Relaxed structures from a DFT study of Fe on Si's site at the Si core of the basal 90° Shockley partial in SiC (P63mc)

They can include metastable forms and reference structures, such as a clean host or a free molecule. Learned potentials proposed many of the starting structures, and made any amorphous part.

The defect in the dipole's cell (C448FeSi447, charge +3, net moment 3 μB), relaxed in r2SCAN:
896
Lattice="19.5527 -20.1928 -1.5565 17.7566 20.1928 1.5522 0 0 12.3107" pbc="T T T"
Si 8.974 -2.385 -0.184
C 8.889 -5.502 -0.063
C 17.57 -17.965 -0.008
Si 19.371 -17.34 -0.004
C 19.451 -15.449 -0.007
Si 15.944 -14.787 -0.006
Si 21.244 -14.824 -0.009
C 15.969 -12.902 -0.009
C 21.281 -12.922 -0.012
Si 14.209 -12.266 -0.011
Si 19.513 -12.287 -0.01
Si 24.852 -12.315 -0.019
C 14.204 -10.398 -0.013
C 19.52 -10.395 -0.011
C 24.865 -10.401 -0.014
Si 12.43 -9.782 -0.016
Si 17.743 -9.764 -0.011
Si 23.084 -9.76 -0.011
Si 28.433 -9.771 -0.018
C 12.412 -7.913 -0.02
C 17.721 -7.872 -0.01
C 23.077 -7.845 -0.009
C 28.441 -7.836 -0.014
Si 8.882 -7.348 -0.036
Si 14.171 -7.278 -0.012
Si 19.489 -7.243 -0.009
Si 24.859 -7.208 -0.009
Si 30.235 -7.221 -0.016
C 14.131 -5.403 -0.008
C 19.438 -5.351 -0.007
C 24.835 -5.285 -0.006
C 30.26 -5.297 -0.018
Si 10.644 -4.884 -0.018
Si 5.407 -4.81 -0.02
Si 15.875 -4.747 -0.005
Si 21.199 -4.713 -0.008
Si 32.083 -4.704 -0.008
Si 26.622 -4.63 0.014
C 10.653 -3.055 -0.008
C 5.486 -2.925 -0.017
C 15.778 -2.855 0.003
C 21.09 -2.814 -0.009
C 32.161 -2.792 -0.007
Si 13.989 -2.253 0.005
Si 3.786 -2.238 0.014
Si 19.264 -2.201 -0.003
Si 24.656 -2.125 0.008
Si 30.384 -2.148 -0.01
C 13.791 -0.365 0.03
C 19.062 -0.314 0.002
C 35.986 -0.303 0.004
C 26.583 -2.659 0.058
C 4.048 -0.346 0.075
Si 5.931 0.243 0.126
Si 11.993 0.229 0.073
Si 27.202 0.569 0.414
Si 9.406 0.205 1.204
C 8.07 -3.026 1.363
Si 25.083 0.543 1.427
C 8.968 2.095 1.415
C 20.225 -17.98 1.538
C 22.116 -15.467 1.532
C 16.805 -15.43 1.531
Si 23.92 -14.854 1.524
Si 18.588 -14.804 1.531
C 13.326 -12.876 1.529
C 18.622 -12.911 1.529
C 23.952 -12.941 1.522
Si 16.86 -12.275 1.528
Si 22.178 -12.298 1.526
C 11.549 -10.403 1.524
C 16.86 -10.395 1.527
C 22.19 -10.395 1.527
C 27.539 -10.412 1.521
Si 9.772 -9.799 1.521
Si 15.086 -9.77 1.527
Si 20.408 -9.763 1.529
Si 25.76 -9.763 1.524
C 9.764 -7.939 1.51
C 15.063 -7.89 1.526
C 20.392 -7.862 1.53
C 25.761 -7.835 1.528
Si 11.529 -7.319 1.525
Si 16.824 -7.254 1.529
Si 22.166 -7.231 1.53
Si 27.548 -7.203 1.528
C 6.255 -5.454 1.516
C 11.509 -5.461 1.53
C 16.775 -5.369 1.533
C 22.121 -5.331 1.531
C 27.556 -5.271 1.533
Si 8.028 -4.874 1.457
Si 13.242 -4.784 1.53
Si 18.527 -4.727 1.533
Si 23.891 -4.684 1.53
Si 29.384 -4.674 1.534
C 2.882 -2.87 1.544
C 13.169 -2.895 1.543
C 18.419 -2.832 1.538
C 23.785 -2.781 1.527
C 29.453 -2.766 1.54
Si 6.37 -2.357 1.528
Si 11.396 -2.309 1.528
Si 16.612 -2.216 1.544
Si 21.941 -2.18 1.53
Si 33.112 -2.184 1.54
C 21.712 -0.293 1.524
C 33.33 -0.283 1.532
Si 19.901 0.33 1.538
Si 35.156 0.34 1.541
C 19.732 2.22 1.541
C 24.915 2.392 1.547
Si 5.181 2.795 1.547
Si 10.754 2.756 1.517
Si 16.156 2.822 1.547
Si 21.466 2.871 1.537
C 5.246 4.696 1.537
C 10.689 4.659 1.532
C 16.072 4.712 1.543
C 21.4 4.75 1.541
C 31.921 4.783 1.547
Si 7.056 5.304 1.51
Si 12.47 5.314 1.54
Si 17.838 5.356 1.542
Si 23.142 5.415 1.544
Si 28.427 5.476 1.546
C 7.076 7.228 1.527
C 12.445 7.225 1.541
C 17.801 7.25 1.542
C 23.12 7.286 1.542
C 28.427 7.33 1.541
Si 10.655 7.848 1.538
Si 16.013 7.869 1.543
Si 21.34 7.893 1.541
Si 26.651 7.929 1.541
C 10.658 9.77 1.541
C 16.007 9.765 1.544
C 21.328 9.767 1.541
C 26.644 9.781 1.534
Si 14.229 10.399 1.544
Si 19.556 10.398 1.543
Si 24.865 10.389 1.537
C 14.249 12.31 1.547
C 19.57 12.288 1.545
C 24.865 12.253 1.534
Si 16.039 12.928 1.548
Si 21.346 12.901 1.542
C 21.386 14.782 1.544
Si 27.666 -2.115 1.587
C 11.157 -0.42 1.594
C 1.333 -0.317 1.557
C 16.404 -0.331 1.563
Si 3.148 0.302 1.572
Si 14.574 0.286 1.586
Si 29.948 0.408 1.555
C 3.348 2.193 1.554
C 14.388 2.178 1.552
C 30.091 2.291 1.559
Si 31.869 2.907 1.553
Si 26.651 3.025 1.583
C 26.665 4.863 1.565
C 16.09 14.825 1.551
Si 17.889 15.449 1.552
C 17.994 17.348 1.559
Si 16.248 17.992 1.558
C 28.199 -0.248 1.72
C 6.742 -0.522 1.761
C 8.275 -0.526 2.473
Si 8.806 -2.356 2.907
Si 8.881 -7.335 3.045
C 8.877 -5.477 3.02
Si 10.617 -4.828 3.05
C 26.566 -2.71 3.039
Si 24.677 -2.129 3.037
C 24.388 -0.239 3.001
Si 22.551 0.364 3.044
Si 7.942 2.717 2.973
C 7.953 4.641 3.027
C 17.569 -17.963 3.074
Si 19.368 -17.338 3.075
C 19.449 -15.447 3.071
Si 15.958 -14.771 3.069
Si 21.242 -14.822 3.069
C 15.977 -12.892 3.069
C 21.28 -12.921 3.066
Si 14.213 -12.264 3.067
Si 19.512 -12.286 3.068
Si 24.854 -12.317 3.059
C 14.207 -10.398 3.066
C 19.519 -10.395 3.068
C 24.866 -10.402 3.063
Si 12.433 -9.787 3.064
Si 17.743 -9.764 3.068
Si 23.083 -9.762 3.066
Si 28.433 -9.77 3.062
C 12.418 -7.923 3.059
C 17.721 -7.872 3.068
C 23.075 -7.848 3.068
C 28.441 -7.835 3.068
Si 14.173 -7.279 3.064
Si 19.489 -7.243 3.069
Si 24.855 -7.212 3.067
Si 30.234 -7.218 3.075
C 14.134 -5.404 3.065
C 19.438 -5.351 3.072
C 24.829 -5.294 3.065
C 30.259 -5.292 3.085
Si 5.407 -4.816 3.066
Si 15.874 -4.745 3.072
Si 21.2 -4.712 3.07
Si 32.084 -4.703 3.078
Si 26.616 -4.646 3.057
C 5.492 -2.939 3.075
C 10.574 -2.935 3.058
C 15.774 -2.852 3.08
C 21.093 -2.813 3.074
C 32.168 -2.796 3.088
Si 3.781 -2.248 3.084
Si 13.98 -2.247 3.087
Si 19.269 -2.201 3.077
Si 30.401 -2.124 3.087
C 13.705 -0.365 3.142
C 3.965 -0.35 3.115
C 19.076 -0.314 3.081
C 35.988 -0.302 3.087
C 30.766 -0.236 3.078
Si 5.763 0.24 3.15
Si 0.5 0.322 3.101
Si 17.258 0.313 3.091
Si 32.55 0.374 3.089
C 6.065 2.13 3.07
C 11.665 2.12 3.088
C 17.08 2.204 3.084
C 22.357 2.247 3.079
C 32.709 2.26 3.084
C 27.537 2.381 3.114
Si 2.487 2.83 3.097
Si 13.455 2.782 3.091
Si 18.828 2.845 3.08
Si 24.06 2.946 3.086
Si 34.492 2.877 3.084
Si 29.294 3.017 3.085
C 13.38 4.681 3.081
C 18.747 4.729 3.081
C 24.032 4.807 3.092
C 29.302 4.857 3.079
Si 9.759 5.276 3.066
Si 15.158 5.335 3.083
Si 20.5 5.378 3.08
Si 25.774 5.471 3.091
Si 31.077 5.451 3.083
C 9.758 7.206 3.075
C 15.124 7.238 3.082
C 20.467 7.262 3.081
C 25.769 7.324 3.083
Si 7.978 7.856 3.069
Si 13.333 7.857 3.082
Si 18.682 7.88 3.081
Si 23.99 7.915 3.081
Si 29.314 7.934 3.079
C 13.332 9.766 3.083
C 18.672 9.766 3.082
C 23.982 9.774 3.078
Si 11.554 10.411 3.082
Si 16.898 10.399 3.083
Si 22.208 10.396 3.08
C 11.568 12.34 3.086
C 16.916 12.298 3.086
C 22.215 12.273 3.08
Si 13.366 12.944 3.086
Si 18.698 12.919 3.085
Si 23.988 12.873 3.073
C 18.749 14.809 3.089
C 13.407 14.851 3.09
Si 20.537 15.428 3.086
Si 15.221 15.463 3.091
C 15.318 17.367 3.096
Si 18.906 17.979 3.099
Si 11.822 0.22 3.189
Si 27.811 0.575 3.329
Si 8.338 0.214 4.295
C 8.056 -3.005 4.497
C 8.796 2.081 4.504
C 20.221 -17.978 4.615
Si 22.036 -17.359 4.616
C 22.115 -15.465 4.607
C 16.802 -15.431 4.61
Si 23.919 -14.852 4.599
Si 18.587 -14.806 4.611
C 13.325 -12.878 4.607
C 18.622 -12.912 4.608
C 23.951 -12.94 4.598
Si 16.86 -12.275 4.609
Si 22.178 -12.298 4.604
C 11.549 -10.407 4.603
C 16.859 -10.395 4.608
C 22.19 -10.396 4.605
C 27.538 -10.412 4.598
Si 9.773 -9.8 4.596
Si 15.086 -9.769 4.606
Si 20.409 -9.763 4.607
Si 25.759 -9.764 4.602
C 9.765 -7.942 4.583
C 15.063 -7.888 4.605
C 20.393 -7.86 4.608
C 25.759 -7.835 4.605
Si 11.528 -7.317 4.589
Si 16.824 -7.254 4.607
Si 22.169 -7.229 4.607
Si 27.542 -7.197 4.606
C 6.255 -5.461 4.598
C 11.507 -5.456 4.583
C 16.774 -5.37 4.61
C 22.128 -5.325 4.608
C 27.532 -5.255 4.61
Si 8.019 -4.865 4.557
Si 13.248 -4.795 4.604
Si 18.527 -4.727 4.611
Si 23.902 -4.68 4.605
Si 29.335 -4.624 4.608
C 2.884 -2.864 4.625
C 13.183 -2.916 4.614
C 18.419 -2.833 4.615
C 23.821 -2.763 4.603
C 29.324 -2.628 4.61
Si 11.415 -2.363 4.628
Si 6.374 -2.298 4.611
Si 16.613 -2.217 4.619
Si 21.959 -2.183 4.608
Si 33.123 -2.177 4.619
Si 27.377 -2.118 4.617
C 1.346 -0.317 4.65
C 16.417 -0.331 4.626
C 21.751 -0.294 4.604
C 26.828 -0.276 4.61
C 33.346 -0.28 4.63
Si 14.599 0.288 4.642
Si 19.909 0.332 4.617
Si 35.156 0.341 4.63
Si 25.107 0.408 4.571
Si 29.979 0.572 4.572
C 3.361 2.188 4.639
C 14.404 2.18 4.625
C 19.732 2.219 4.621
C 24.969 2.293 4.61
C 30.153 2.41 4.618
Si 10.684 2.683 4.6
Si 5.201 2.781 4.631
Si 16.164 2.825 4.622
Si 21.464 2.871 4.614
Si 26.663 3.017 4.614
Si 31.91 2.955 4.62
C 10.656 4.618 4.611
C 5.253 4.686 4.618
C 16.076 4.713 4.62
C 21.4 4.75 4.621
C 31.944 4.818 4.621
C 26.664 4.854 4.624
Si 7.063 5.29 4.589
Si 12.453 5.293 4.617
Si 17.84 5.358 4.62
Si 23.139 5.421 4.622
Si 28.429 5.474 4.619
C 7.079 7.22 4.605
C 12.437 7.214 4.618
C 17.802 7.251 4.62
C 23.118 7.289 4.622
C 28.427 7.328 4.619
Si 10.653 7.849 4.615
Si 16.014 7.87 4.62
Si 21.338 7.894 4.62
Si 26.651 7.929 4.62
C 10.658 9.771 4.619
C 16.007 9.765 4.621
C 21.328 9.767 4.619
C 26.643 9.78 4.614
Si 14.23 10.401 4.622
Si 19.556 10.398 4.621
Si 24.867 10.392 4.615
C 14.249 12.311 4.625
C 19.569 12.287 4.623
C 24.866 12.258 4.611
Si 16.04 12.928 4.625
Si 21.345 12.9 4.621
C 16.091 14.826 4.629
C 21.385 14.78 4.623
Si 17.89 15.45 4.629
C 17.995 17.35 4.637
Si 16.249 17.993 4.638
C 6.591 -0.402 4.691
Si 3.175 0.298 4.673
C 11.026 -0.533 4.838
C 9.483 -0.554 5.514
Si 8.973 -2.385 5.971
Si 27.658 0.575 5.975
C 19.449 -15.449 6.15
Si 15.943 -14.787 6.147
Si 21.243 -14.824 6.148
C 15.969 -12.903 6.146
C 21.281 -12.922 6.145
Si 14.209 -12.266 6.146
Si 19.512 -12.287 6.146
Si 24.852 -12.316 6.137
C 14.204 -10.399 6.145
C 19.52 -10.396 6.146
C 24.864 -10.401 6.141
Si 12.43 -9.783 6.141
Si 17.743 -9.764 6.146
Si 23.082 -9.762 6.144
Si 28.433 -9.77 6.138
C 12.412 -7.914 6.136
C 17.721 -7.872 6.146
C 23.074 -7.849 6.146
C 28.44 -7.834 6.143
Si 8.882 -7.348 6.12
Si 14.171 -7.278 6.144
Si 19.489 -7.243 6.147
Si 24.854 -7.214 6.145
Si 30.232 -7.214 6.139
C 8.889 -5.502 6.093
C 14.131 -5.404 6.148
C 19.439 -5.351 6.149
C 24.827 -5.295 6.149
C 30.253 -5.283 6.138
Si 10.643 -4.884 6.137
Si 5.407 -4.811 6.135
Si 21.201 -4.713 6.147
Si 32.077 -4.695 6.146
C 10.653 -3.055 6.148
C 5.486 -2.925 6.139
C 21.095 -2.812 6.147
C 32.148 -2.782 6.145
Si 30.369 -2.116 6.139
C 30.658 -0.214 6.147
C 11.692 2.121 6.143
C 27.541 2.381 6.131
Si 7.953 2.721 6.092
Si 24.076 2.935 6.129
C 7.957 4.644 6.127
Si 9.759 5.279 6.146
Si 7.978 7.856 6.147
C 17.565 -17.965 6.153
Si 19.368 -17.34 6.154
Si 15.875 -4.747 6.15
Si 26.613 -4.653 6.164
C 15.777 -2.856 6.157
C 26.555 -2.715 6.194
Si 13.989 -2.253 6.16
Si 3.787 -2.238 6.169
Si 19.268 -2.202 6.152
Si 24.672 -2.155 6.166
C 13.79 -0.366 6.184
C 4.048 -0.346 6.231
C 19.073 -0.315 6.157
C 24.389 -0.256 6.16
C 35.987 -0.302 6.168
Si 11.992 0.229 6.228
Si 0.491 0.324 6.178
Si 17.246 0.312 6.169
Si 22.522 0.369 6.155
Si 32.509 0.381 6.152
C 6.096 2.14 6.186
C 17.077 2.203 6.165
C 22.367 2.248 6.155
C 32.696 2.262 6.162
Si 13.467 2.794 6.154
Si 18.827 2.844 6.161
Si 34.487 2.876 6.165
Si 29.3 3.015 6.15
C 13.384 4.687 6.156
C 18.746 4.728 6.16
C 24.04 4.792 6.156
C 29.301 4.853 6.161
Si 15.16 5.338 6.157
Si 20.499 5.377 6.158
Si 31.077 5.449 6.158
Si 25.784 5.452 6.162
C 9.759 7.208 6.152
C 15.125 7.24 6.158
C 20.466 7.261 6.159
C 25.773 7.309 6.162
Si 13.334 7.857 6.156
Si 18.682 7.88 6.159
Si 23.993 7.91 6.159
Si 29.313 7.931 6.158
C 13.333 9.765 6.159
C 18.672 9.765 6.16
C 23.985 9.77 6.155
Si 11.555 10.408 6.159
Si 16.898 10.399 6.161
Si 22.21 10.393 6.157
C 11.572 12.332 6.164
C 16.917 12.299 6.164
C 22.216 12.27 6.158
Si 13.368 12.944 6.165
Si 18.699 12.919 6.163
Si 23.99 12.87 6.153
C 13.411 14.85 6.17
C 18.749 14.81 6.167
Si 20.537 15.431 6.165
Si 15.223 15.463 6.17
C 15.323 17.366 6.176
Si 18.908 17.98 6.18
Si 5.93 0.243 6.281
Si 9.406 0.205 7.359
C 8.07 -3.026 7.519
Si 8.028 -4.874 7.613
C 27.988 -0.221 7.554
C 8.968 2.095 7.57
C 20.224 -17.981 7.694
C 22.116 -15.467 7.688
C 16.796 -15.435 7.687
Si 23.919 -14.854 7.679
Si 18.584 -14.807 7.687
C 13.322 -12.887 7.684
C 18.619 -12.913 7.685
C 23.952 -12.941 7.678
Si 16.856 -12.279 7.685
Si 22.178 -12.298 7.683
C 11.549 -10.409 7.68
C 16.859 -10.398 7.684
C 22.19 -10.396 7.683
C 27.539 -10.411 7.677
Si 9.773 -9.802 7.676
Si 15.085 -9.771 7.683
Si 20.408 -9.764 7.685
Si 25.759 -9.764 7.68
C 9.765 -7.941 7.665
C 15.064 -7.891 7.682
C 20.392 -7.862 7.686
C 25.761 -7.835 7.683
Si 11.529 -7.32 7.681
Si 16.824 -7.255 7.685
Si 22.166 -7.233 7.685
Si 27.546 -7.202 7.686
C 6.255 -5.455 7.672
C 11.509 -5.462 7.685
C 16.774 -5.37 7.688
C 22.122 -5.332 7.687
C 27.55 -5.268 7.692
Si 13.241 -4.784 7.686
Si 18.527 -4.728 7.688
Si 23.892 -4.69 7.687
Si 29.371 -4.663 7.687
C 2.882 -2.87 7.7
C 13.169 -2.895 7.698
C 18.418 -2.833 7.691
C 23.791 -2.783 7.691
C 29.42 -2.738 7.69
Si 6.37 -2.357 7.683
Si 11.395 -2.309 7.683
Si 16.61 -2.217 7.698
Si 21.944 -2.188 7.691
Si 33.104 -2.181 7.691
Si 27.61 -2.121 7.674
C 11.157 -0.42 7.749
C 1.335 -0.317 7.714
C 16.401 -0.331 7.715
C 21.725 -0.296 7.692
C 33.315 -0.281 7.695
Si 3.149 0.302 7.728
Si 14.573 0.285 7.74
Si 19.898 0.33 7.697
Si 35.15 0.34 7.703
Si 29.87 0.446 7.691
Si 24.961 0.527 7.691
C 3.348 2.193 7.711
C 14.387 2.178 7.707
C 19.739 2.22 7.698
C 24.954 2.335 7.691
C 30.073 2.31 7.696
Si 5.181 2.795 7.702
Si 10.754 2.756 7.672
Si 16.155 2.822 7.702
Si 21.471 2.874 7.696
Si 31.864 2.911 7.696
Si 26.689 2.966 7.693
C 5.246 4.696 7.693
C 10.689 4.659 7.687
C 16.071 4.712 7.698
C 21.403 4.749 7.698
C 26.674 4.819 7.701
C 31.918 4.785 7.699
Si 7.056 5.304 7.665
Si 12.47 5.314 7.695
Si 17.837 5.357 7.698
Si 23.147 5.407 7.699
Si 28.43 5.465 7.7
C 7.076 7.228 7.682
C 12.444 7.226 7.696
C 17.8 7.25 7.698
C 23.123 7.279 7.697
C 28.426 7.32 7.698
Si 10.654 7.849 7.693
Si 16.012 7.87 7.698
Si 21.341 7.89 7.697
Si 26.652 7.923 7.698
C 10.657 9.771 7.697
C 16.007 9.765 7.7
C 21.33 9.764 7.697
C 26.644 9.777 7.691
Si 14.229 10.4 7.7
Si 19.557 10.397 7.699
Si 24.867 10.388 7.693
C 14.249 12.31 7.703
C 19.571 12.287 7.701
C 24.866 12.251 7.69
Si 16.04 12.928 7.704
Si 21.346 12.9 7.698
C 16.09 14.826 7.708
C 21.387 14.781 7.7
Si 17.889 15.449 7.708
C 17.994 17.348 7.716
Si 16.248 17.993 7.715
C 6.742 -0.522 7.916
C 8.275 -0.526 8.629
Si 8.807 -2.356 9.062
Si 7.942 2.717 9.129
C 17.561 -17.965 9.226
Si 19.365 -17.34 9.229
C 19.446 -15.449 9.226
Si 15.946 -14.784 9.226
Si 21.241 -14.823 9.224
C 15.97 -12.903 9.224
C 21.279 -12.921 9.222
Si 14.208 -12.271 9.225
Si 19.511 -12.288 9.223
Si 24.854 -12.317 9.214
C 14.206 -10.404 9.221
C 19.519 -10.396 9.223
C 24.866 -10.402 9.219
Si 12.433 -9.789 9.218
Si 17.742 -9.766 9.223
Si 23.085 -9.761 9.222
Si 28.432 -9.77 9.218
C 12.418 -7.924 9.214
C 17.72 -7.874 9.224
C 23.078 -7.845 9.223
C 28.44 -7.834 9.225
Si 8.882 -7.335 9.199
Si 14.173 -7.28 9.219
Si 19.488 -7.244 9.225
Si 24.859 -7.209 9.223
Si 30.233 -7.217 9.227
C 8.877 -5.478 9.175
C 14.134 -5.405 9.22
C 19.437 -5.352 9.227
C 24.836 -5.285 9.224
C 30.255 -5.289 9.235
Si 5.407 -4.816 9.221
Si 10.617 -4.828 9.205
Si 15.874 -4.745 9.227
Si 21.199 -4.715 9.226
Si 32.081 -4.702 9.23
Si 26.624 -4.631 9.222
C 5.492 -2.939 9.23
C 10.575 -2.935 9.213
C 15.773 -2.852 9.235
C 21.089 -2.817 9.227
C 32.154 -2.791 9.237
C 26.586 -2.658 9.216
Si 3.782 -2.248 9.239
Si 13.98 -2.246 9.242
Si 19.264 -2.202 9.231
Si 24.681 -2.154 9.214
Si 30.377 -2.146 9.238
C 19.063 -0.316 9.23
C 24.413 -0.263 9.223
C 35.988 -0.303 9.242
C 30.651 -0.244 9.225
Si 17.25 0.312 9.242
Si 22.52 0.365 9.233
Si 32.521 0.376 9.234
C 6.066 2.13 9.225
C 11.665 2.12 9.243
C 17.078 2.204 9.238
C 22.373 2.246 9.235
C 32.679 2.256 9.241
Si 13.454 2.782 9.246
Si 18.827 2.846 9.235
Si 34.48 2.875 9.24
Si 29.28 2.983 9.237
C 7.954 4.64 9.183
C 13.379 4.681 9.236
C 18.746 4.73 9.235
C 24.043 4.788 9.241
C 29.294 4.833 9.24
Si 9.759 5.276 9.221
Si 15.157 5.335 9.238
Si 20.499 5.378 9.235
Si 25.791 5.438 9.245
Si 31.07 5.438 9.237
C 9.758 7.206 9.231
C 15.123 7.238 9.237
C 20.466 7.262 9.235
C 25.776 7.3 9.236
Si 7.978 7.856 9.225
Si 13.333 7.858 9.237
Si 18.682 7.88 9.236
Si 23.996 7.906 9.235
Si 29.311 7.927 9.237
C 13.332 9.767 9.238
C 18.673 9.765 9.237
C 23.986 9.767 9.232
Si 11.553 10.412 9.236
Si 16.898 10.399 9.238
Si 22.211 10.392 9.235
C 11.566 12.342 9.239
C 16.917 12.298 9.241
C 22.217 12.27 9.236
Si 13.365 12.947 9.24
Si 18.699 12.918 9.24
Si 23.989 12.872 9.229
C 18.75 14.809 9.244
C 13.404 14.855 9.243
Si 20.537 15.428 9.242
Si 15.219 15.465 9.245
C 13.704 -0.365 9.297
C 3.966 -0.35 9.27
Si 5.764 0.24 9.305
Si 11.821 0.22 9.344
Si 0.501 0.321 9.256
Fe 27.564 0.501 9.304
C 27.524 2.392 9.266
Si 2.486 2.83 9.252
Si 24.084 2.933 9.263
C 15.311 17.369 9.251
Si 18.907 17.979 9.255
Si 8.339 0.214 10.451
C 9.765 -7.943 10.737
Si 11.528 -7.317 10.744
C 11.507 -5.456 10.738
Si 8.019 -4.865 10.712
C 8.056 -3.006 10.652
C 8.796 2.081 10.66
Si 7.063 5.29 10.744
C 20.221 -17.979 10.767
Si 22.036 -17.36 10.769
C 22.115 -15.465 10.761
C 16.798 -15.435 10.765
Si 23.919 -14.852 10.754
Si 18.585 -14.807 10.765
C 13.322 -12.888 10.764
C 18.62 -12.913 10.763
C 23.951 -12.94 10.753
Si 16.857 -12.279 10.763
Si 22.178 -12.297 10.759
C 11.55 -10.407 10.756
C 16.858 -10.398 10.762
C 22.19 -10.395 10.76
C 27.538 -10.413 10.754
Si 9.773 -9.802 10.75
Si 15.085 -9.77 10.76
Si 20.409 -9.763 10.762
Si 25.76 -9.763 10.758
C 15.062 -7.889 10.759
C 20.394 -7.861 10.763
C 25.76 -7.833 10.762
Si 16.824 -7.254 10.762
Si 22.169 -7.229 10.763
Si 27.542 -7.194 10.763
C 6.256 -5.461 10.753
C 16.773 -5.37 10.765
C 22.127 -5.327 10.764
C 27.535 -5.246 10.77
Si 13.248 -4.795 10.76
Si 18.525 -4.728 10.766
Si 23.901 -4.682 10.764
Si 29.343 -4.636 10.768
C 2.884 -2.865 10.779
C 13.184 -2.916 10.77
C 18.416 -2.834 10.77
C 23.815 -2.774 10.761
C 29.349 -2.661 10.773
Si 11.415 -2.363 10.783
Si 6.374 -2.298 10.766
Si 16.611 -2.217 10.774
Si 21.948 -2.185 10.763
Si 33.117 -2.184 10.771
Si 27.458 -2.079 10.804
C 6.591 -0.403 10.846
C 1.348 -0.318 10.804
C 16.413 -0.331 10.781
C 21.703 -0.3 10.754
C 33.326 -0.283 10.77
Si 3.176 0.297 10.827
Si 14.598 0.288 10.797
Si 19.888 0.329 10.766
Si 35.151 0.339 10.777
Si 25.175 0.425 10.774
Si 30.025 0.534 10.751
C 3.362 2.188 10.794
C 14.403 2.18 10.779
C 19.731 2.22 10.772
C 24.97 2.294 10.79
C 30.086 2.348 10.79
Si 10.684 2.683 10.756
Si 5.201 2.78 10.786
Si 16.163 2.825 10.777
Si 21.464 2.872 10.775
Si 31.884 2.932 10.784
Si 26.674 2.972 10.833
C 10.656 4.618 10.767
C 5.253 4.686 10.773
C 16.076 4.714 10.775
C 21.4 4.751 10.772
C 26.672 4.826 10.79
C 31.921 4.794 10.779
Si 12.453 5.293 10.772
Si 17.84 5.358 10.775
Si 23.141 5.419 10.775
Si 28.429 5.455 10.786
C 7.079 7.22 10.76
C 12.436 7.215 10.774
C 17.802 7.251 10.775
C 23.119 7.287 10.771
C 28.428 7.314 10.777
Si 10.652 7.849 10.77
Si 16.013 7.87 10.775
Si 21.339 7.893 10.773
Si 26.653 7.919 10.774
C 10.657 9.771 10.773
C 16.007 9.766 10.776
C 21.329 9.766 10.774
C 26.644 9.773 10.767
Si 14.23 10.402 10.776
Si 19.556 10.398 10.776
Si 24.868 10.389 10.77
C 14.249 12.312 10.778
C 19.57 12.287 10.778
C 24.867 12.255 10.766
Si 16.04 12.929 10.78
Si 21.345 12.899 10.776
C 16.09 14.827 10.783
C 21.386 14.779 10.778
Si 17.89 15.45 10.784
C 17.994 17.35 10.792
Si 16.247 17.992 10.791
C 11.027 -0.533 10.993
C 27.084 -0.175 11.003
C 9.484 -0.554 11.67
Si 7.953 2.721 12.248
C 24.294 -0.257 12.258
C 30.642 -0.243 12.28
Si 0.491 0.323 12.329
Si 17.242 0.312 12.324
Si 22.513 0.357 12.286
Si 32.523 0.377 12.304
C 6.096 2.14 12.342
C 11.692 2.121 12.299
C 17.074 2.204 12.318
C 22.357 2.246 12.305
C 32.688 2.255 12.317
Si 13.467 2.794 12.31
Si 18.825 2.844 12.314
Si 24.061 2.948 12.312
Si 34.485 2.874 12.319
C 7.957 4.644 12.282
C 13.385 4.687 12.312
C 18.746 4.729 12.313
C 24.033 4.806 12.307
C 29.294 4.824 12.326
Si 9.759 5.279 12.301
Si 15.161 5.338 12.312
Si 20.499 5.377 12.313
Si 31.065 5.435 12.322
Si 25.781 5.453 12.325
C 9.759 7.209 12.308
C 15.126 7.24 12.314
C 20.466 7.262 12.313
C 25.773 7.311 12.313
Si 7.978 7.856 12.302
Si 13.334 7.856 12.311
Si 18.682 7.88 12.314
Si 23.993 7.909 12.312
Si 29.313 7.93 12.314
C 13.334 9.765 12.313
C 18.672 9.766 12.315
C 23.984 9.77 12.309
Si 11.555 10.408 12.313
Si 16.897 10.399 12.316
Si 22.21 10.394 12.312
C 11.572 12.331 12.316
C 16.916 12.299 12.318
C 22.216 12.27 12.313
Si 13.368 12.943 12.318
Si 18.699 12.919 12.318
Si 23.99 12.869 12.307
C 13.411 14.85 12.322
C 18.749 14.81 12.321
Si 20.537 15.431 12.32
Si 15.222 15.463 12.323
C 15.32 17.366 12.328
Si 18.908 17.979 12.334
C 27.512 2.374 12.387
Si 29.258 2.968 12.355
